Computed values

| Formula | Symmetry | Method | Result | expt. |
|---|---|---|---|---|
| Mn4Co5Ga | R-3m, no. 166 | r²SCAN | ρ 8.30 g/cc; ΔE vs. competing phases 45 meV per atom; E_coh 4.10 eV atom⁻¹; total density of states (TDOS) at EF 0.70 per eV per atom | - |
| Eu2Ti2O7 | Fd-3m | r²SCAN | ρ 6.40 g/cc; ΔE vs. competing phases -22 meV per atom; E_coh 6.40 eV atom⁻¹ | density 6510 kg/m³ |
| Sc2Ir12Ge7 | P-6 | r²SCAN | ρ 14.81 g/cc; ΔE vs. competing phases 71 meV per atom; E_coh 6.19 eV atom⁻¹; total density of states (TDOS) at EF 0.27 per eV per atom | - |
| BiScTe3 | R3m | r²SCAN+rVV10 | ρ 6.55 g/cc; ΔE vs. competing phases 23 meV per atom; E_coh 3.69 eV atom⁻¹ | - |
| Zr2AlGe | P2_1/m, no. 11 | r²SCAN | ρ 6.08 g/cc; ΔE vs. competing phases 23 meV per atom; E_coh 5.47 eV atom⁻¹; total density of states (TDOS) at EF 0.44 per eV per atom | - |
| CdIn4Sb4Se | R3m, no. 160 | r²SCAN+rVV10 | ρ 5.64 g/cc; ΔE vs. competing phases 18 meV per atom; E_coh 2.87 eV atom⁻¹ | - |
| Th4Os2I3 | P-3m1, no. 164 | r²SCAN+rVV10 | ρ 9.64 g/cc; E_coh 6.14 eV atom⁻¹; total density of states (TDOS) at EF 0.52 per eV per atom | - |
| ZrWO4 | I4_1/amd, no. 141 | r²SCAN+U | ρ 8.87 g/cc; ΔE vs. competing phases 42 meV per atom | - |
| Sr5Ge3 | I4/mcm | r²SCAN+rVV10 | ρ 4.21 g/cc; ΔE vs. competing phases 8 meV per atom; E_coh 3.41 eV atom⁻¹; total density of states (TDOS) at EF 0.28 per eV per atom | - |
| LiIn | Fd-3m, no. 227 | r²SCAN | ρ 5.08 g/cc; ΔE vs. competing phases 12 meV per atom; E_coh 2.35 eV atom⁻¹; total density of states (TDOS) at EF 0.16 per eV per atom | density 5.158 g/cm³ (single crystal, 293 K) |
| Ag8Cd4Sn3ReSe12S4 | Cm, no. 8 | r²SCAN+rVV10 | ρ 5.80 g/cc; ΔE vs. competing phases 105 meV per atom; E_coh 3.25 eV atom⁻¹ | - |
| RbGdW2O8 | C2/c | r²SCAN+U+rVV10 | ρ 7.62 g/cc; ΔE vs. competing phases -43 meV per atom | - |
| ScPtIn | P-62m, no. 189 | r²SCAN | ρ 10.12 g/cc; ΔE vs. competing phases -31 meV per atom; E_coh 5.06 eV atom⁻¹; total density of states (TDOS) at EF 0.75 per eV per atom | - |
| Sc3Ni6Ge2 | Im-3m | r²SCAN | ρ 6.82 g/cc; ΔE vs. competing phases 20 meV per atom; E_coh 4.94 eV atom⁻¹; total density of states (TDOS) at EF 0.53 per eV per atom | - |
| PdAl35N36 | P3m1, no. 156 | r²SCAN | ρ 3.41 g/cc; ΔE vs. competing phases 58 meV per atom; E_coh 5.73 eV atom⁻¹ | - |
| TbThNi2 | Amm2, no. 38 | r²SCAN | ρ 10.26 g/cc; ΔE vs. competing phases -18 meV per atom; total density of states (TDOS) at EF 0.88 per eV per atom | - |
| TcFe4Al | P-1, no. 2 | r²SCAN | ρ 7.73 g/cc; ΔE vs. competing phases 106 meV per atom; E_coh 4.83 eV atom⁻¹; total density of states (TDOS) at EF 0.64 per eV per atom | - |
| Sr4BiAsO | I4mm, no. 107 | r²SCAN+rVV10 | ρ 5.23 g/cc; ΔE vs. competing phases -1 meV per atom; E_coh 4.13 eV atom⁻¹ | - |
| LiPdSb | P6_3/mmc, no. 194 | GGA-PBEsol | ρ 7.50 g/cc; ΔE vs. competing phases 21 meV per atom; total density of states (TDOS) at EF 0.33 per eV per atom | - |
| HfGa | Fm-3m, no. 225 | r²SCAN | ρ 10.32 g/cc; E_coh 4.79 eV atom⁻¹; total density of states (TDOS) at EF 0.626 per eV per atom | - |
| AgCuIn2Te2S2 | C2, no. 5 | r²SCAN+rVV10 | ρ 5.59 g/cc; ΔE vs. competing phases 59 meV per atom; E_coh 3.39 eV atom⁻¹ | - |
| AgCuMgSnTe4 | I-4, no. 82 | r²SCAN+rVV10 | ρ 5.49 g/cc; ΔE vs. competing phases 34 meV per atom; E_coh 3.17 eV atom⁻¹ | - |
| ScTiP | Pnma, no. 62 | r²SCAN+rVV10 | ρ 4.14 g/cc; ΔE vs. competing phases 24 meV per atom; E_coh 5.47 eV atom⁻¹; total density of states (TDOS) at EF 0.46 per eV per atom | - |
| ordered Ge0.5Si0.5O2 | P3_121, no. 152 | r²SCAN | ρ 3.50 g/cc; ΔE vs. competing phases 41 meV per atom; E_coh 5.70 eV atom⁻¹ | - |